Simulation summary

r2SCAN meta-GGA gives B2Hf2In (space group Cmmm, #65) an average partial charge on hafnium by Bader partitioning of 1.46 e, an average partial charge on indium by Bader partitioning of -0.70 e and an average partial charge on boron by Bader partitioning of -1.11 e.
r2SCAN meta-GGA gives Nb3Ti (space group P4/mmm, #123) a ΔEf of 0.04 eV per atom.
r2SCAN meta-GGA gives BiO4Pt2 (space group I4_1/a, #88) an ε1 at 633 nm of 4.4 and an imaginary part of the relative permittivity at 633 nm of 3.9.
r2SCAN meta-GGA gives C2MgSnTi4 (space group P-6m2, #187) a hyperbolic bandwidth of 0.00 eV and a ⟨ε2^inter⟩ (800–2500 nm) of 34.